First-principles data

| Formula | Space group | Case | Theory | Remark | Result |
|---|---|---|---|---|---|
| Ru2Al3 | I4/mmm | Sb on Ru's site, rich limits set by the pure elements or spontaneous vacancies, ignoring other compounds | RPBE on r2SCAN geometries | not checked against measurements | defect formation energy of dissolved Sb, Ru-rich chemical potentials, bulk Sb reference 3.16 eV; defect formation energy of dissolved Sb, Al-rich chemical potentials, bulk Sb reference 1.47 eV |
| hafnium dioxide | Pca2_1, no. 29 | Sr dopant on a Hf site next to a N dopant on an O site, charge -1, at a 3-fold site of O, C1 symmetry | HSE06 at r2SCAN's lattice | - | bond length r(N–O) in the defect centre 1.525 angstrom |